Formula & Symmetry & Theory & net magnetization [μB/atom] \\
\hline
AcNiO$_3$ & No. 221 & r²SCAN & 0.20 \\
NaCuZrS3 & Cmcm & r²SCAN & 0.00 \\